First-principles data

Calculations on FeIr8 (I4/mmm) with r²SCAN yield a modulus of rigidity of 205 GPa and a Young's modulus (Y) of 512 GPa. Calculations on Ca6SiBi2 (P2_1/c) with r²SCAN yield a modulus of rigidity of 13 GPa and a Young's modulus (Y) of 34 GPa. With r²SCAN, we obtain for ZrSn3O8 (P2/m) a modulus of rigidity of 98 GPa and a Young's modulus (Y) of 254 GPa. With r²SCAN, we obtain for Nb3Be2Si2 (Immm) a modulus of rigidity of 136 GPa and a Young's modulus (Y) of 329 GPa. Calculations on SiSe2 (I-4) with r²SCAN yield a modulus of rigidity of 3 GPa and a Young's modulus (Y) of 7 GPa. With GGA-PBEsol, we obtain for ZrNbC (P4/nmm) a modulus of rigidity of 84 GPa and a Young's modulus (Y) of 221 GPa. With r²SCAN, we obtain for LiPd2Be15 (P-6m2) a modulus of rigidity of 123 GPa and a Young's modulus (Y) of 279 GPa. Calculations on TiW4Si3 (I4/mcm) with r²SCAN yield a modulus of rigidity of 116 GPa and a Young's modulus (Y) of 302 GPa. With r2SCAN+rVV10, we obtain for Rb7NbBi2Sb2 (Imma) a modulus of rigidity of 5 GPa and a Young's modulus (Y) of 13 GPa. With r²SCAN, we obtain for LaWB4 (P6/mmm) a modulus of rigidity of 192 GPa and a Young's modulus (Y) of 444 GPa. With r²SCAN, we obtain for CaAl2S3 (C2/m) a modulus of rigidity of 17 GPa and a Young's modulus (Y) of 46 GPa. Calculations on FeCo3Be4 (Im-3m) with r²SCAN yield a modulus of rigidity of 106 GPa and a Young's modulus (Y) of 270 GPa. With r2SCAN+U, we obtain for Bi2FeCrO6 (R3) a modulus of rigidity of 58 GPa and a Young's modulus (Y) of 151 GPa. With r2SCAN+U, we obtain for Ba2SrCoO4(O2) (P-1) a modulus of rigidity of 31 GPa and a Young's modulus (Y) of 79 GPa. With r²SCAN, we obtain for Mg3BiN (P63/mmc) a modulus of rigidity of 53 GPa and a Young's modulus (Y) of 129 GPa. Calculations on Mg5N2S2 (P-3m1) with r2SCAN+rVV10 yield a modulus of rigidity of 27 GPa and a Young's modulus (Y) of 75 GPa. Calculations on NH4In8(PH4)I10 (Pm) with r2SCAN+rVV10 yield a modulus of rigidity of 7 GPa and a Young's modulus (Y) of 18 GPa. With r2SCAN+rVV10, we obtain for ZnIn4ON4 (Cmc2_1) a modulus of rigidity of 51 GPa and a Young's modulus (Y) of 136 GPa. Calculations on Zr3TiSbTe3 (P-6m2) with r²SCAN yield a modulus of rigidity of 64 GPa and a Young's modulus (Y) of 155 GPa. With r2SCAN+D4, we obtain for TiO(SeO3) (C2/c) a modulus of rigidity of 42 GPa and a Young's modulus (Y) of 104 GPa. With r²SCAN, we obtain for Al2CO (I-42d) a modulus of rigidity of 89 GPa and a Young's modulus (Y) of 227 GPa. Calculations on Bi2Ti2O7 (Cc) with r²SCAN yield a modulus of rigidity of 48 GPa and a Young's modulus (Y) of 127 GPa. With r2SCAN+rVV10, we obtain for ordered Cs1.5Rb0.5PbGe (I-42d) a modulus of rigidity of 8 GPa and a Young's modulus (Y) of 20 GPa. With r²SCAN, we obtain for MnP-type IrSi a modulus of rigidity of 95 GPa and a Young's modulus (Y) of 251 GPa.